First-principles data

Ag solute at a Σ17 [001](410) symmetric tilt GB in fcc Cu, one solute atom per 0.79 nm² / RPBE (remark: the same calculation in r2SCAN missed its lab check) / segregation energy at the preferred site with respect to the substitutional position in bulk Cu (negative = exothermic) -0.73 eV